Simulation summary

According to r2SCAN+rVV10 on rescaled r2SCAN geometries, Br trapped at a vacancy of Zr in ZrN [Fm-3m] (remark: not checked against measurements; the small cell strains the interstitial, raising its energy) has a log10 of the vacancy-to-host-atom ratio at which half of the bromine is trapped at 100 °C of -64.5, a log10 of the vacancy-to-host-atom ratio at which half of the bromine is trapped at 400 °C of -36.0 and a log10 of the vacancy-to-host-atom ratio at which half of the bromine is trapped at 800 °C of -22.8.